Calculated properties

We ran DFT-PBEsol on NaNCO (R3m) (P = 2 GPa) and found that its elastic constant C11 is 46.09 GPa, its elastic constant C12 is 21.41 GPa, its elastic constant C13 is 32.21 GPa, its elastic constant C33 is 119.1 GPa and its elastic constant C44 is -6.43 GPa. We ran PET-OMat-S (machine-learned potential) on YC2 (P6/mmm) and found that its elastic constant C11 is 84.31 GPa, its elastic constant C12 is 270.3 GPa, its elastic constant C13 is 147.2 GPa, its elastic constant C33 is 297.8 GPa and its elastic constant C44 is 167.2 GPa.